Simulation summary

tetragonal Pt2Ge (space group I4/mmm), (001) surface plane by r2SCAN (remark: on (001), next to Ge and Pt) → energy of dissociatively adsorbed O2 with adjacent fragments, using the r²SCAN functional -0.66 eV